Simulation summary

SnS2 [I-42d] was studied in HSE06@PBE, where its calculated band gap equals 2.9 eV. As measured, SnS2 (2H, P-3m1) has a band gap of 2.2 eV (indirect). Within DFT (PBE), InGa3Al2As2Sb4 [Cm] is found to have a density of 4.860 g/cm³, a mean distance to the nearest neighbour of 2.594 Å, a lattice constant a of 16.10 Å, a lattice constant b of 4.336 Å, a lattice constant c of 10.32 Å and a β of the conventional cell of 105.8 °. Within DFT (PBE), a (10-10) surface slab of InSc2N3 (about 11 Å thick ({211} on the underlying cubic axes), with P for the outermost N) is found to have a work function of 4.1 eV. Within DFT (r2SCAN), Au substituting for Pd in kotulskite (PdTe) [P63/mmc] (1 in 16) is found to have a substitution energy of 0.9 eV.